DFT results

(CH₃)₂NNH₂* → CH₃N(CH₂)NH₂* + H* on Mo(110), 1.1 C6H5CH3 per nm² precoverage, cell cross-section 1.75 nm^2 by optB88-vdW//rev-vdW-DF2 (remark: the same calculation in rev-vdW-DF2 missed its lab check on clean surfaces' barriers; the clean surface's cell may differ in width) => ΔΔE_TS (covered − clean, each vs. gas phase) 0.17 eV
reaction Ru(PhEt)(chd)* + O* → Ru(cyclo[CH2CHCHCHCHCH])(PhEt)* + OH* on Ru(10-15) precovered with 5.9 O per nm², 1.69 nm² cell, PhEt: ethylbenzene, chd: 1,3-cyclohexadiene by r²SCAN+rVV10//rev-vdW-DF2 (remark: the same calculation in rev-vdW-DF2 missed its lab check on clean surfaces' barriers; the barrier may be far too high, as the path may not begin at the reactant's lowest pose; the layer rearranges into a higher form than its reference, and a lower one may exist; the search may have missed a lower arrangement of the layer; a lower path, on which other bonds change too, may exist; the clean surface was searched harder than the layer; only an estimate, as no saddle converged; the clean surface's cell may differ in width) => ΔΔE_TS (covered − clean, each vs. gas phase) 3.24 eV